Simulation summary

In2Ga2AsSb3 (R3m); PBE; unit-cell parameter a: 4.469 angstrom; c: 43.94 angstrom; volumetric mass density: 5.304 g/cm3; nearest-neighbor distance averaged over all atoms: 2.687 angstrom
rock salt AgF, +1.2% axial strain in the [001] direction; PBEsol; average Fermi velocity: 2.260 10⁵ m/s
In2Ga3AlN6 (P3m1); PBE; calculated E_gap: 0.49 eV
AuCu3-type YSn3 (Pm-3m); r2SCAN (remark: without LO-TO splitting); ω_max(Γ): 146 cm⁻¹